First-principles data

[r²SCAN+D3(BJ)] tetragonal ZrPd6Zn (P4/mmm, tetragonal), neutral Zr vacancy (V_{Zr}), supercell size: 32 atoms: density of states N(E) averaged over approximately EF ± 0.4 eV = 0.729 states/eV per atom
[r²SCAN] Sc4AuSe3 (P2/c), neutral H interstitial, 32-atom cell: density of states N(E) averaged over approximately EF ± 0.4 eV = 0.502 states/eV per atom
[HSE] hexagonal TiCoSi (P-62m, hexagonal), substitutional Li impurity at the Co site (Li_{Co}), 1 out of 9: density of states N(E) averaged over approximately EF ± 0.4 eV = 0.321 states/eV per atom
[rev-vdW-DF2] rhombohedral W2TiSi2C5 (R3m, rhombohedral), substitutional In impurity at the Si site (In_{Si}) (site 2 of 2), 1 out of 8: density of states N(E) averaged over approximately EF ± 0.4 eV = 0.388 states/eV per atom
[TM] Zr2Pd9Ge (P4/mmm), Ti substituting for Zr, 1 in 4: density of states N(E) averaged over approximately EF ± 0.4 eV = 0.265 states/eV per atom
[GGA-PBEsol] Sc3Ag4Ge2 (P31m), neutral Ag vacancy (12-fold site), 27-atom cell: density of states N(E) averaged over approximately EF ± 0.4 eV = 0.529 states/eV per atom
[r²SCAN] Al4Zr2C5 (R-3m), Ru substituting for Zr, 1 in 8: density of states N(E) averaged over approximately EF ± 0.4 eV = 0.208 states/eV per atom
[vdW-DF-C09] Pt3Cu2 (P-3m1), Zn substituting for Cu, 1 in 14: density of states N(E) averaged over approximately EF ± 0.4 eV = 0.803 states/eV per atom
[r²SCAN-L] hexagonal tin ditelluride (P63mc, hexagonal): density of states N(E) averaged over approximately EF ± 0.4 eV = 0.460 states/eV per atom
[r²SCAN+rVV10] tetragonal Nb3Au2 (I4/mmm, tetragonal), substitutional Co impurity at the Au site (Co_{Au}), 10% Co doping: density of states N(E) averaged over approximately EF ± 0.4 eV = 0.685 states/eV per atom
[optB88-vdW] Ti2WCo3AlGe2 (Pm): density of states N(E) averaged over approximately EF ± 0.4 eV = 0.847 states/eV per atom, spin polarisation of the electronic states near the Fermi level = 0.01 %, largest local spin magnetic moment μ_spin = 0.219 μB
[r²SCAN] rhombohedral AmBi (R-3m, rhombohedral): density of states N(E) averaged over approximately EF ± 0.4 eV = 1.852 states/eV per atom, largest local spin magnetic moment μ_spin = 6.575 μB
[HSEsol] tetragonal Ti2VMo5 (I4/mmm, tetragonal), neutral vanadium vacancy (Vac_{V}), supercell size: 32 atoms: density of states N(E) averaged over approximately EF ± 0.4 eV = 0.791 states/eV per atom
[r²SCAN] orthorhombic SrPdIn (Pnma, orthorhombic), substitutional Pt impurity at the Pd site (Pt_{Pd}), 1 out of 8: density of states N(E) averaged over approximately EF ± 0.4 eV = 0.500 states/eV per atom
[GGA-PBEsol] Nb10Ga3Sn3 (P1), neutral Nb vacancy (site 5 of 6), 32-atom cell: density of states N(E) averaged over approximately EF ± 0.4 eV = 0.650 states/eV per atom
[r²SCAN] hexagonal Nb2WAlC2 (P63mc, hexagonal), substitutional Fe impurity at the Al site (Fe_{Al}), 1 out of 8: density of states N(E) averaged over approximately EF ± 0.4 eV = 0.350 states/eV per atom, spin polarisation of the electronic states near the Fermi level = -6.16 %, total spin moment ms of the cell = 2.925 μB, largest local spin magnetic moment μ_spin = 3.069 μB
[HSE] rock-salt indium monotelluride, substitutional Na impurity at the In site (Na_{In}), 1 out of 16: density of states N(E) averaged over approximately EF ± 0.4 eV = 0.363 states/eV per atom
[HSE] cubic V3Mo (Fm-3m, cubic), substitutional W impurity at the Mo site (W_{Mo}), 1 out of 8: density of states N(E) averaged over approximately EF ± 0.4 eV = 1.104 states/eV per atom
[GGA-PBEsol] In3AsSb2 (Cm), Te substituting for Sb (next to 5 In and 1 Sb), 1 in 8: density of states N(E) averaged over approximately EF ± 0.4 eV = 0.365 states/eV per atom
[r²SCAN] monoclinic Zr5N5O2 (C2/m, monoclinic), neutral N self-interstitial (N_{i}), supercell size: 36 atoms: density of states N(E) averaged over approximately EF ± 0.4 eV = 0.089 states/eV per atom
[GGA-PBEsol] orthorhombic Ca3Pd2Au (Cmmm, orthorhombic), neutral Au vacancy (V_{Au}), supercell size: 24 atoms: density of states N(E) averaged over approximately EF ± 0.4 eV = 0.384 states/eV per atom
[LDA] rhombohedral bismuth, substitutional Pb atom (Pb_{Bi}), 1 out of 32 (remark: doubtful): density of states N(E) averaged over approximately EF ± 0.4 eV = 0.294 states/eV per atom
[r²SCAN] Y2CoNi3Ga4 (P-4m2), neutral Ga vacancy (site 1 of 3), 30-atom cell: density of states N(E) averaged over approximately EF ± 0.4 eV = 0.597 states/eV per atom
[LDA] infinite-layer barium cuprate, neutral Cu vacancy (V_{Cu}), supercell size: 32 atoms: density of states N(E) averaged over approximately EF ± 0.4 eV = 0.674 states/eV per atom